Computed values

compound	system	method	remark	result
single Ru-for-Ti substitution 3.8 Å under the mixed Si–Ti termination of Ti5Si3(0001)	-	rev-vdW-DF2	this method missed its lab check on pure metals	substitution energy (Ru taken from solid Ru, Ti returned to solid Ti) -0.11 eV
Cu in place of one Si atom in the top plane of the Ru/Si-terminated CsCl-type RuSi(110) surface	-	BEEF-vdW on rescaled rev-vdW-DF2 geometries	the same calculation in rev-vdW-DF2 missed its lab check on pure metals	substitution energy (Cu taken from solid Cu, Si returned to solid Si) 1.24 eV; segregation energy (from the like site 4.2 Å deep, negative if this site is favored) -0.11 eV
Mg in place of one Al atom 5.5 Å below the Al-terminated γ-TiAl(110) surface	indices of the four-atom cell	rev-vdW-DF2	this method missed its lab check on pure metals	substitution energy (Mg taken from solid Mg, Al returned to solid Al) 1.36 eV
I-doped Ta(110) (one substitutional I in the topmost layer)	I shifts off the site during geometry optimization	RPBE on rescaled rev-vdW-DF2 geometries	the same calculation in rev-vdW-DF2 missed its lab check on pure metals	substitution energy (I taken from gaseous HI minus ½ H2, Ta returned to solid Ta) -1.19 eV; segregation energy (from the like site 4.6 Å deep, negative if this site is favored) -3.62 eV
Mo substituting for W in amorphous Ni55W45	averaged over sites	DFT (r2SCAN)	not checked against measurements; a learned potential made the glass; only 1 site gave a value	substitution energy (against bulk Mo and bulk W) -0.10 eV
one Ir atom filling a single Ni vacancy 0.3 Å beneath the Ni/Si-terminated (111) facet of NiSi	indices refer to a cell with b < a < c	RPBE on rescaled rev-vdW-DF2 geometries	the same calculation in rev-vdW-DF2 missed its lab check on pure metals	substitution energy (Ir taken from solid Ir, Ni returned to ferromagnetic solid Ni) -0.63 eV; segregation energy (from the like site 4.0 Å deep, negative if this site is favored) -0.23 eV
single Ag-for-Ru substitution 4.3 Å under the terminating Al plane of RuAl(100)	-	rev-vdW-DF2	this method missed its lab check on pure metals	substitution energy (Ag taken from solid Ag, Ru returned to solid Ru) 0.49 eV
Al in place of one Si atom 2.6 Å below the Si-terminated MnP-type RhSi(011) surface	axes b < a < c	r²SCAN+rVV10 on rescaled rev-vdW-DF2 geometries	the same calculation in rev-vdW-DF2 missed its lab check on pure metals	substitution energy (Al taken from solid Al, Si returned to solid Si) 0.16 eV; segregation energy (from the like site 4.2 Å deep, negative if this site is favored) -0.12 eV
one Hf atom filling a single Al vacancy 4.2 Å beneath the Al/Ni-terminated (110) facet of NiAl	-	RPBE on rescaled rev-vdW-DF2 geometries	the same calculation in rev-vdW-DF2 missed its lab check on pure metals	substitution energy (Hf taken from solid Hf, Al returned to solid Al) 0.75 eV
substitutional Sn impurity at a lattice site 4.2 Å beneath the (0001) surface of Ru	-	rev-vdW-DF2	this method missed its lab check on pure metals	substitution energy (Sn taken from solid α-Sn, Ru returned to solid Ru) 0.81 eV
Mo on Ti's site in amorphous Ti35Al15N50	mean over sites	DFT (r2SCAN)	not checked against measurements; a learned potential made the glass	substitution energy (against bulk Mo and bulk Ti) 2.53 eV
Pt in place of one Co atom in the top plane of the ferromagnetic Co(0001) surface	-	RPBE on rescaled rev-vdW-DF2 geometries	the same calculation in rev-vdW-DF2 missed its lab check on pure metals	substitution energy (Pt taken from solid Pt, Co returned to ferromagnetic solid Co) -0.74 eV; segregation energy (from the like site 4.0 Å deep, negative if this site is favored) -0.54 eV
single Ge-for-Nb substitution 4.1 Å under the terminating Si plane of NbSi2(10-12)	-	RPBE on rescaled rev-vdW-DF2 geometries	the same calculation in rev-vdW-DF2 missed its lab check on pure metals	substitution energy (Ge taken from solid Ge, Nb returned to solid Nb) 4.31 eV
single C-for-Ti substitution 1.3 Å under the terminating Al plane of Al3Ti(110)	C shifts off the site during geometry optimization	rev-vdW-DF2	this method missed its lab check on pure metals; metastable, as a structure with a displaced host atom lies lower	substitution energy (C taken from gaseous CH4 minus 2 H2, Ti returned to solid Ti) 4.08 eV; segregation energy (from the like site 4.0 Å deep, negative if this site is favored) -0.04 eV
Pd substituting for W in amorphous W2N	averaged over sites	PBEsol on r²SCAN geometries	not checked against measurements; a learned potential made the glass	substitution energy (against bulk Pd and bulk W) -0.03 eV
one Ni atom replacing one Al atom 2.3 Å under the Al-terminated (001) face of theta-phase CuAl2	-	rev-vdW-DF2	this method missed its lab check on pure metals	substitution energy (Ni taken from ferromagnetic solid Ni, Al returned to solid Al) -0.12 eV; segregation energy (from the like site 4.7 Å deep, negative if this site is favored) -0.09 eV
Ga-doped Pd(100) (one substitutional Ga in the topmost layer)	-	RPBE on rescaled rev-vdW-DF2 geometries	the same calculation in rev-vdW-DF2 missed its lab check on pure metals	substitution energy (Ga taken from gaseous GaH3 minus 3/2 H2, Pd returned to solid Pd) -3.13 eV; segregation energy (from the like site 3.9 Å deep, negative if this site is favored) 0.10 eV
In substituting for Ta in amorphous TaN	averaged over sites	DFT (r2SCAN)	not checked against measurements; a learned potential made the glass	substitution energy (against bulk In and bulk Ta) 3.28 eV
substitutional Pd at a top-layer Si site of the Si-terminated tetragonal MoSi2(112) surface	-	BEEF-vdW on rescaled rev-vdW-DF2 geometries	the same calculation in rev-vdW-DF2 missed its lab check on pure metals; metastable, as the impurity lies lower away from the site	substitution energy (Pd taken from solid Pd, Si returned to solid Si) 0.19 eV; segregation energy (from the like site 4.4 Å deep, negative if this site is favored) -2.16 eV
I_Si in TiSi2(111) (C54 phase, Si termination, depth 3.1 Å)	indices refer to a cell with a < b < c	rev-vdW-DF2	this method missed its lab check on pure metals; the clean surface is partly reconstructed	substitution energy (I taken from gaseous HI minus ½ H2, Si returned to solid Si) 2.37 eV; segregation energy (from the like site 4.4 Å deep, negative if this site is favored) -0.03 eV
N in place of one Mo atom 3.0 Å below the Mo(100) surface	N relaxes off the site	r²SCAN+rVV10 on rescaled rev-vdW-DF2 geometries	the same calculation in rev-vdW-DF2 missed its lab check on pure metals	substitution energy (N taken from gaseous NH3 minus 3/2 H2, Mo returned to solid Mo) 2.40 eV; segregation energy (from the like site 4.6 Å deep, negative if this site is favored) -0.32 eV
S in place of one Ni atom 4.4 Å below the Ni-terminated δ-Ni2Si(100) surface	axes b < a < c	r²SCAN+rVV10 on rescaled rev-vdW-DF2 geometries	the same calculation in rev-vdW-DF2 missed its lab check on pure metals; the clean slab may be magnetic	substitution energy (S taken from gaseous H2S minus H2, Ni returned to ferromagnetic solid Ni) 3.26 eV
In in place of one Ta atom 1.2 Å below the Si-terminated TaSi2(10-12) surface	In relaxes off the site	RPBE on rescaled rev-vdW-DF2 geometries	the same calculation in rev-vdW-DF2 missed its lab check on pure metals	substitution energy (In taken from gaseous InH3 minus 3/2 H2, Ta returned to solid Ta) -0.25 eV; segregation energy (from the like site 4.2 Å deep, negative if this site is favored) -3.00 eV
substitutional Ru on one Al site 4.0 Å below the Al-terminated Al3Ta(110) surface	-	BEEF-vdW on rescaled rev-vdW-DF2 geometries	the same calculation in rev-vdW-DF2 missed its lab check on pure metals	substitution energy (Ru taken from solid Ru, Al returned to solid Al) 1.15 eV